Calculated properties

The reaction O-H* + Zr(OMe)4 → O-Zr(OMe)3* + MeOH (first ligand exchange) on hydroxylated α-Al2O3(0001), with 15.3 bridging OH per nm² (1.37 nm² cell) was studied in r²SCAN+rVV10, where its newly formed Zr–O bond distance in the final state equals 2.06 Å.